Computed values

SrSn(PO<sub>4</sub>)<sub>2</sub> (space group C2/m)
functional: DFT-r2SCAN
distance to the next valence band: 0.18 eV

LaGaTe<sub>2</sub> (space group R-3m)
functional: r²SCAN+rVV10
distance to the next valence band: 1.28 eV

Rb<sub>2</sub>GeSe<sub>3</sub> (space group C2/m)
functional: r²SCAN+rVV10
distance to the next valence band: 0.02 eV

Bi2(CO3)3 (space group I213)
functional: DFT-r2SCAN
distance to the next valence band: 0.03 eV

Na<sub>4</sub>Ac<sub>3</sub>SbS<sub>8</sub> (space group R-3m)
functional: r²SCAN+rVV10
distance to the next valence band: 0.66 eV

Na5AuO2Se (space group P4/mmm)
functional: DFT-r2SCAN
distance to the next valence band: 0.00 eV

TlAg<sub>2</sub>ICl<sub>2</sub> (space group P2<sub>1</sub>/m)
functional: r²SCAN+rVV10
distance to the next valence band: 0.03 eV

C<sub>9</sub>H<sub>20</sub>Br<sub>4</sub>ClN (space group I-4)
functional: r²SCAN+rVV10
distance to the next valence band: 0.00 eV

AgZnF5 (space group C2/c)
functional: DFT-r2SCAN
distance to the next valence band: 0.65 eV

Nb3Se5Cl7 (space group P21/m)
functional: r²SCAN+rVV10
distance to the next valence band: 0.15 eV

Li<sub>4</sub>BeN<sub>2</sub> (space group R-3m)
functional: DFT-r2SCAN
distance to the next valence band: 0.00 eV

C7H7BrOS (space group P212121)
functional: r²SCAN+rVV10
distance to the next valence band: 0.00 eV